Q: What does GGA-PBEsol give for Au3SbBi2 (Cmcm, orthorhombic)?
A: The theoretical E_gap is 0.00 eV.

Task: estimate the HSE result for CaAg2Sn (Pmmn, orthorhombic).
Answer: theoretical E_gap 0.00 eV